{"compound": "bare TiN(100) vs. a-SiO2, σ(OH) = 4.1 nm⁻²", "system": "initial uptake of RuO4 after the inhibitor CF3COOH (100 Pa; a full layer wherever it stays), P_prec = 10 Pa", "method": "transition-state theory on r2SCAN+rVV10 (no better than guessing on published processes)", "remark": "this method missed its lab check on sticking probabilities; first steps on ideal surfaces, not a film's selectivity; one patch of a glass that a learned potential made; the limits are for a further step that takes 1 s or no time; the slab has a lower form; this approach missed its lab check on selectivity; uptake on TiN(100) is rough", "lower limit of log10 of the uptake rate on TiN(100) over that on SiO2 at 150 °C": -7.0, "lower limit of log10 of the uptake rate on TiN(100) over that on SiO2 at 250 °C": -5.7, "upper limit of log10 of the uptake rate on TiN(100) over that on SiO2 at 150 °C": 5.1, "upper limit of log10 of the uptake rate on TiN(100) over that on SiO2 at 250 °C": 6.4}